Task: estimate the DFT-HSE06 result for the (001) surface plane of Ag8In (space group I4/mmm) (4.1 Å thin film) (remark: doubtful: it includes the strain energy of another functional's geometry).
Answer: surface energy 0.85 J/m2

Q: What does DFT (LDA) give for the (010) surface of NiV2S4 (space group C2/m) (7.9 Å film) (remark: doubtful: it includes the strain energy of another functional's geometry)?
A: The surface energy is 1.03 J/m2.

Q: What does PET-OMat-S (machine-learned potential) give for the (010) surface of Hf5Zr2N2 (space group C2/m) (8.8 Å film)?
A: The surface energy is 1.46 J/m2.

Task: estimate the DFT-HSE06 result for the (10-10) surface of YZn2Ga (space group P63/mmc) (11.1 Å film) (remark: doubtful: it includes the strain energy of another functional's geometry).
Answer: surface energy 1.32 J/m2